First-principles data

Calculations on InGa4PSb4 [R3m, rhombohedral] with PBEsol yield an elastic Debye temperature of 248.5 K.